Formula	Symmetry	Case	Theory	Result	experiment
zinc-blende GaN	-	-	hybrid DFT (HSE06)	theoretical E_gap 2.85 eV	band gap 3.3 eV (zincblende, 0 K, direct)
In4P2AsSb	Pmm2	+2.25% uniaxial strain along [010]	r2SCAN+rVV10	E_strained − E_unstrained 3.339 meV per atom; uniaxial normal stress (compression negative) 1.696 GPa	-
Ga2PBi	R3m	-2% uniaxial strain along [0001]	DFT (PBE)	average volume per atom 26.6 Å³ per atom	-
Rb2SnCl6	P4/mnc	-	DFT (PBE)	E_f -1.52 eV per atom	Rb2SnCl6 (Fm-3m): formation enthalpy -1529 kJ/mol, or -1.761 eV/atom (single crystal, 298 K)
Ga₄TeSeS₂	P3m1	-	PBE0	theoretical E_gap 1.84 eV	-
HfSiC₂	P3m1	-	DFT (PBEsol)	bulk modulus K 175 GPa	-
cubic NaNbO₃	-	-	DFT (r2SCAN)	E_f -2.77 eV per atom	NaNbO3 (Pbcm): formation enthalpy -1315.9 kJ/mol (298 K)
Si4GeC3	P-43m	+1% uniaxial strain along [111]	DFT (PBE)	average volume per atom 13.0 Å³ per atom	-
HgZnSSe	R3m	-	PET-OMAD-S (machine-learned potential)	average volume per atom 23.7 Å³ per atom	-
MoVC₂	R-3m	-	SCAN	E_f -0.20 eV per atom	-
Cd₂Zn₂S₃Se	P3m1	-	GW (G0W0 from PBE)	theoretical minimum direct band gap 1.595 eV	-
AlIn3NSb3	R3m	+1.2% biaxial strain in the (0001) plane	DFT (PBEsol)	out-of-plane strain normal to (0001) -0.907 %	-